First-principles data

Compound & Case & Method & Remark & Result \\
\hline
a free-standing (101) film of 8 cation layers cut from polar orthorhombic (Pca21) HfO2 & polar axis c, with 2 × (OH⁻ added on the positive face and H⁺ added on the negative face) per 36 Å² cell & r2SCAN on r2SCAN+rVV10 geometries & not checked against measurements; includes the effect of the field from its faces' net charge & surface excess energy per unit area relative to the parent crystal and gaseous H$_{2}$O at 0 K, averaged over both sides 1.102 J/m2; total energy referenced to the bulk monoclinic (P21/c) crystal and isolated H$_{2}$O molecules at T = 0 K 374.7 meV per cation; E$_{ads}$ per charge pair put on the faces of the bare film by taking up H$_{2}$O (negative if favourable) -2.262 eV \\
a free-standing (011) film of 8 cation layers cut from polar orthorhombic (Pca21) ZrO2 & polar axis c, with 1 × (O replaced by NH) on each face per 38 Å² cell, faces named by its polarization as cut & r2SCAN on r2SCAN+rVV10 geometries & not checked against measurements; the film left that phase as it relaxed, and what it became depends on the search & surface excess energy per unit area, averaged over the top and bottom surfaces and referenced to the crystal and free NH$_{3}$ and H$_{2}$O at 0 K 1.828 J/m2; E$_{form}$ referenced to monoclinic P21/c bulk and free molecular NH$_{3}$ and H$_{2}$O at 0 K 589.5 meV per cation \\